1. SnInAu2 (space group Pmn21, No. 31), (100) surface, film 4.0 angstroms in thickness: r2SCAN meta-GGA (remark: doubtful: it includes the strain energy of another functional's geometry) specific surface energy 0.59 J/m2
2. SnGeO4 (space group P21/c), (001) surface, 4.9 Å film: SevenNet-0 (machine-learned potential) specific surface energy 0.99 J/m2
3. TiNbN2 (space group P-6m2), (11-20) surface, 4.4 Å film: PW91 (remark: doubtful: it includes the strain energy of another functional's geometry) specific surface energy 2.70 J/m2
4. RuGe (space group Pm-3m, No. 221), (110) surface, film 6.4 angstroms in thickness: rev-vdW-DF2 (remark: doubtful: it includes the strain energy of another functional's geometry) specific surface energy 1.47 J/m2
5. TaZrC2 (space group P4/mmm, No. 123), (110) surface, film 4.6 angstroms in thickness: PET-MAD-S 1.6 (machine-learned potential) specific surface energy 1.80 J/m2
6. Mo2Ti (space group Fmmm, No. 69), (001) surface, film 13.1 angstroms in thickness: r2SCAN meta-GGA (remark: doubtful: it includes the strain energy of another functional's geometry) specific surface energy 2.75 J/m2
7. MoGeSi (space group I4mm, No. 107), (100) surface, film 11.5 angstroms in thickness: MACE-MPA-0 (machine-learned potential) specific surface energy 2.09 J/m2
8. Mo2WSi6 (space group C222, No. 21), (001) surface, film 19.7 angstroms in thickness: GGA-PBEsol specific surface energy 2.21 J/m2
9. NiSi (space group Pmmn), (001) surface, 9.4 Å film: PW91 (remark: doubtful: it includes the strain energy of another functional's geometry) specific surface energy 1.42 J/m2
10. NbW (space group Cmmm), (010) surface, 4.5 Å film: GGA-PBEsol (remark: doubtful: it includes the strain energy of another functional's geometry) specific surface energy 2.93 J/m2
11. ordered Zr0.5Ti0.5O2 (space group P21/m, No. 11), (010) surface, film 3.6 angstroms in thickness: MACE-MPA-0 (machine-learned potential) specific surface energy 0.49 J/m2
12. D0a Ni3Mo, (100) surface, film 6.2 angstroms in thickness: PET-OMat-S (machine-learned potential) specific surface energy 2.39 J/m2
13. CuPt-ordered InP0.5As0.5, (11-20) surface, film 8.5 angstroms in thickness: GGA-PBE (remark: doubtful: it includes the strain energy of another functional's geometry) specific surface energy 0.50 J/m2
14. face-centered cubic Pt, (001) surface, film 15.7 angstroms in thickness: EAM (force field) specific surface energy 1.65 J/m2 [experimental value: Pt (Fm-3m): mean surface energy = 2.28 J/m² (polycrystal)]
15. YF3 (space group P-3m1, No. 164), (10-10) surface, film 17.0 angstroms in thickness: GGA-PBEsol specific surface energy 0.38 J/m2
16. ordered In0.8Al0.2As (space group I-4m2, No. 119), (100) surface, film 8.5 angstroms in thickness: PET-OMat-S+D3(BJ) (machine-learned potential) specific surface energy 0.70 J/m2